Calculated properties

Compound & Space group & Functional & Colour CIELAB (L*) & Colour CIELAB (a*) & Colour CIELAB (b*) & Colour CIELAB (C*) \\
\hline
trigonal BaCu$_{2}$P$_{2}$Sr & P$\bar{3}$m1 & r2SCAN & 70 & -4 & -1 & 4 \\